Within HSE06@PBE, Ga₂AlP₂N (I-4m2, No. 119) is found to have a calculated lowest direct bandgap of 1.508 eV.